## α-platinum(IV) oxide (No. 186), +1% biaxial strain in the (0001) plane
r2SCAN+D3(BJ) results
remark: without LO-TO splitting
highest zone-center phonon frequency: 589 cm-1
measured: unstrained PtO2 (α, P-3m1): highest zone-centre phonon = 560 cm⁻¹ (Eg, highest of Raman-active modes only, Raman scattering)

## trigonal Zr$_{3}$S$_{2}$Se$_{4}$ (No. 156)
r2SCAN+D3(BJ) results
lowest optical phonon at the zone centre (negative if imaginary): 21.80 cm⁻¹

## triclinic Ca$_{4}$Al$_{3}$GaAs$_{4}$O$_{4}$ (No. 1)
DD-r2SCANH+SOC results
calculated smallest direct gap: 3.371 eV

## rhombohedral NaBiSe$_{2}$ (No. 166)
HSE12s results
calculated smallest direct gap: 1.882 eV

## monoclinic AlInS$_{3}$ (No. 9)
mBJ results
calculated band gap: 3.2 eV

## rhombohedral LaYSnSe (No. 160)
DFT-PBEsol results
elastic Debye temperature: 214.9 K

## tetragonal PtNi$_{2}$Pb (No. 119)
LDA (VWN) results
density of states within about 0.2 eV of the Fermi level: 0.794 states/eV per atom
mean Fermi velocity: 3.547 10⁵ m/s

## rhombohedral GaAl$_{2}$BP$_{4}$ (No. 160), +2.4% biaxial strain in the (0001) plane
DFT-r2SCAN results
lattice constant a: 3.805 Å
lattice constant c: 36.35 Å
density: 2.824 g/cm³
mean distance to the nearest neighbour: 2.240 Å
shortest distance from Al to its first shell of neighbours: 2.345 Å
longest distance from Al to its first shell of neighbours: 2.370 Å

## rhombohedral Ba$_{3}$PtAu$_{2}$P$_{3}$ (No. 155)
DFT-PBEsol results
density of states within about 0.2 eV of the Fermi level: 0.171 states/eV per atom
shear modulus (Hill average): 36.96 GPa
Young's modulus (Hill average): 94.87 GPa
elastic constant C11: 144.4 GPa
elastic constant C12: 66.72 GPa
elastic constant C13: 35.04 GPa

## SrCaSi (F-43m)
PET-OMat-S (machine-learned potential) results
longitudinal speed of sound in a polycrystal: 4.787 km/s
transverse speed of sound in a polycrystal: 2.787 km/s
elastic Debye temperature: 284.6 K

## orthorhombic PbTi$_{2}$O$_{5}$ (No. 59)
DFT-PBEsol results
static dielectric constant: 26

## tetragonal Co$_{2}$AgSi$_{2}$ (No. 127)
DFT-PBEsol results
bulk modulus: 206 GPa

## tetragonal ZnHg$_{4}$S$_{4}$Te (No. 82)
DFT-r2SCAN results
lowest optical phonon at the zone centre (negative if imaginary): 23.43 cm⁻¹

## cubic CaAu$_{5}$ (No. 216)
DFT-r2SCAN results
volume: 20 Å³/atom

## orthorhombic ordered Mn$_{2}$Ga$_{0.5}$Al$_{0.5}$ (No. 65)
DFT-PBEsol results
volume: 11 Å³/atom

## orthorhombic BaSrSi (No. 62)
PET-OMAD-S (machine-learned potential) results
shear modulus (Hill average): 15.93 GPa
Young's modulus (Hill average): 39.96 GPa
Poisson's ratio (Hill average): 0.254
longitudinal speed of sound in a polycrystal: 3.441 km/s
transverse speed of sound in a polycrystal: 1.976 km/s
elastic Debye temperature: 201.1 K